Calculated properties

When the (101) surface plane of La2NiAl4Ge2 (space group No. 139) (4.1 Å thick film) is calculated with HSE06, the calculated energy gap is 0.00 eV.